Simulation summary

Compound  Method  Remark  Result
gas-phase reaction HfCl4 + HF → HfFCl3 + HCl  r2SCAN-D4//PBE0-D3(BJ)  not checked against measurements; the reactants first form a complex; the barrier from the reactants' complex may be much higher  activation enthalpy at 298 K (one step, from separated reactants) -12.1 kJ/mol
gas-phase reaction Si(NEt2)4 + H2O → Si(NEt2)3(OH) + HNEt2  PBE0-D3(BJ)  not checked against measurements; the barrier from the reactants' complex may be much higher  activation enthalpy at 298 K (one step, from separated reactants) 111.2 kJ/mol; activation entropy at 298 K and 1 bar (one step, from separated reactants) -166 J/(mol K)